{"compound": "SiO2 on Si0.75Ge0.25(110) strained to Si", "system": "Si dangling bond (backed by three Si, a centre of the Pb family) near the interface, 0.7 Å into the Si0.75Ge0.25 from interface 2, total charge +1, reaction: Si-H + H in a bond of the channel → bare Si + H2", "method": "HSE06", "remark": "one path at one site in one model; the H2 is bound to the site; an end point may not be fully relaxed; this method missed its lab check", "barrier for the forward reaction [eV]": 0.88, "reverse reaction barrier [eV]": 0.68, "ΔE = E_final − E_initial [eV]": 0.20}
{"compound": "SiO₂/Si(001) interface", "system": "Si dangling bond (backed by three Si, a centre of the Pb family) near the interface, 0.9 Å into the Si from interface 1, total charge +1, reaction: Si-H + H on an anion → bare Si + H2", "method": "HSE06", "remark": "one path at one site in one model; the H2 is bound to the site; may include a change elsewhere in the stack; the reactants have a lower arrangement; this method missed its lab check", "barrier for the forward reaction [eV]": 0.98, "ΔE = E_final − E_initial [eV]": 0.50}
{"compound": "near-interface As dangling bond back-bonded to one Al, one Ga and one In in Al₂O₃/As-terminated In₀.₅Ga₀.₅As(001)", "system": "1.1 Å into the In0.5Ga0.5As from interface 1, the upper As-terminated (001) face of In0.5Ga0.5As against Al2O3, total charge 0, reaction: As• + H2 → As-H + H", "method": "LC-ωPBE", "remark": "one path at one site in one model; the released atom ends up bonded, not free; more than one step, with one saddle converged; not checked against measurements", "barrier for the forward reaction [eV]": 1.09, "reverse reaction barrier [eV]": 1.68}
{"compound": "threefold-coordinated Si atom bonded to two Si and one O near the interface in HfO₂ on Si(001) with a nitrided SiO₂ interlayer", "system": "0.4 Å into the Si from interface 4, the lower (001) face of Si against SiO2, total charge 0, reaction: Si• + H2 → Si-H + H", "method": "r²SCAN+rVV10", "remark": "one path at one site in one model; the released atom ends up bonded, not free; more than one step, with one saddle converged; the same calculation in HSE06 missed its lab check", "barrier for the forward reaction [eV]": 0.96}
{"compound": "a Si dangling bond (backed by three C) near the interface of SiO2 on the polar faces of 4H-SiC (model 2)", "system": "0.7 Å into the 4H-SiC from interface 1, the Si face, (0001), of 4H-SiC against SiO2, total charge 0, reaction: Si• + H2 → Si-H + H", "method": "r²SCAN+rVV10", "remark": "one path at one site in one model; the same calculation in HSE06 missed its lab check", "barrier for the forward reaction [eV]": 0.57}
{"compound": "V_O defect in the interface region of Si₄O₅N₂ on Si(001)", "system": "0.8 Å into the amorphous Si4O5N2 from interface 1, total charge 0, reaction: among the atoms of Si-Si + H2, a step that breaks H-H and forms Si-H and Si-H", "method": "r²SCAN+rVV10", "remark": "one path at one site in one model; a more direct path may be much lower; not checked against measurements", "barrier for the forward reaction [eV]": 0.70, "reverse reaction barrier [eV]": 2.70}
{"compound": "pristine Si–O bond near the a-SiO₂/a-InGaZnO₄ interface (structural model 2)", "system": "2.1 Å into the amorphous SiO2 from interface 1, total charge 0, reaction: Si-O + H2 → Si-H + H-O", "method": "HISS", "remark": "one path at one site in one model; may include a change elsewhere in the stack; the reactants have a lower arrangement; not checked against measurements", "barrier for the forward reaction [eV]": 2.59, "ΔE = E_final − E_initial [eV]": 1.69}
{"compound": "regular Zn-O bond near the a-HfO₂/a-InGa₃Zn₂O₈ interface", "system": "0.3 Å into the amorphous HfO2 from interface 1, total charge 0, reaction: Zn-O + H2O → Zn-OH + H-O", "method": "HSE06", "remark": "one path at one site in one model; an end point may not be fully relaxed; not checked against measurements", "barrier for the forward reaction [eV]": 1.12}
{"compound": "regular Al-O bond near the a-Al₂O₃/a-In₃GaZn₂O₈ interface", "system": "2.8 Å into the amorphous Al2O3 from interface 2, total charge 0, reaction: Al-O + H2O → Al-OH + H-O", "method": "HISS", "remark": "one path at one site in one model; the bonds that change differ from those named; may include a change elsewhere in the stack; not checked against measurements", "barrier for the forward reaction [eV]": 0.42, "reverse reaction barrier [eV]": 0.20, "ΔE = E_final − E_initial [eV]": 0.22}
{"compound": "a Si dangling bond (backed by two Ge and one O) near the interface of HfO2/SiO2 on Si0.75Ge0.25(001) strained to Si", "system": "0.4 Å into the Si0.75Ge0.25 from interface 4, the lower (001) face of Si0.75Ge0.25 against SiO2, total charge 0, reaction: Si• + HCl → Si-Cl + H", "method": "r2SCAN", "remark": "one path at one site in one model; the released atom ends up bonded, not free; not checked against measurements", "barrier for the forward reaction [eV]": 0.82}
{"compound": "host-network oxygen near the interface of a-In₃GaZn₂O₈ covered by a-HfO₂", "system": "4.0 Å into the amorphous In3GaZn2O8 from interface 1, total charge +1, reaction: O-H → H on another O, sought towards the channel's middle", "method": "HISS", "remark": "one path at one site in one model; not checked against measurements", "barrier for the forward reaction [eV]": 0.28}
{"compound": "Ga DB backed by three N atoms near the interface of Si₃N₄ with the polar faces of GaN", "system": "0.6 Å into the GaN from interface 1, the Ga face, (0001), of GaN against Si3N4, total charge 0, reaction: Ga-H + H′2 → Ga-H′ + HH′", "method": "r2SCAN", "remark": "one path at one site in one model; not checked against measurements", "barrier for the forward reaction [eV]": 1.17, "reverse reaction barrier [eV]": 1.17, "ΔE = E_final − E_initial [eV]": 0.00}
{"compound": "Al₂O₃/GaN(0001) interface with a nearby nitrogen vacancy", "system": "6.2 Å into the GaN from interface 2, the N face, (000-1), of GaN against Al2O3, total charge +1, reaction: the N vacancy + H2 → 2 H on its cations", "method": "HISS", "remark": "one path at one site in one model; not checked against measurements", "barrier for the forward reaction [eV]": 0.17, "reverse reaction barrier [eV]": 2.30, "ΔE = E_final − E_initial [eV]": -2.13}
{"compound": "near-interface Ge dangling bond backed by three Ge, GeO₂ on Ge(001)", "system": "0.9 Å into the Ge from interface 1, total charge 0, reaction: Ge-H + H′2 → Ge-H′ + HH′", "method": "RPBE", "remark": "one path at one site in one model; not checked against measurements", "barrier for the forward reaction [eV]": 2.72, "reverse reaction barrier [eV]": 2.86, "ΔE = E_final − E_initial [eV]": -0.13}